Computed values

## gas-phase reaction ZrF4(PMe3) → ZrF4 + PMe3
ωB97M(2)//PBE0-D3(BJ) results
remark: not checked against measurements
bond strength as the dissociation enthalpy at T = 298 K: 80.4 kJ mol⁻¹

## dissociative ionization of gas-phase RuO2Cl2 by electron impact to give RuOCl2⁺ + O + 2e⁻
B2GP-PLYP-D3(BJ)//ωB97X-D3(BJ) results
remark: not checked against measurements; spin-contaminated
0 K thermochemical threshold energy: 14.12 eV

## Mo(C6H6)2 adsorbed on α-cristobalite SiO2(101) with 4.9 single silanols per nm², coverage 0.61 per nm², intact
r2SCAN+rVV10 results
E_def(surface): 0.16 eV
adsorbate preparation energy: 0.06 eV
ΔE_int of the deformed adsorbate and slab: -1.06 eV
change in nonlocal dispersion energy on adsorption: -0.46 eV

## otherwise H-covered Si(001)-2×1, with one P atom in the nearest like top site that isn't bonded to the site, reaction Cl* + H* → HCl(g) (recombinative desorption) at neighbouring atoms of two dimers in one row (Si-Cl and Si-H), no H on P, 2.36 nm² cell
rev-vdW-DF2//r2SCAN+rVV10 results
remark: not checked against measurements
reaction energy to the separated products: 3.08 eV
reaction energy to the adsorbed products, before desorption: 2.88 eV
desorption energy of the gaseous product: 0.20 eV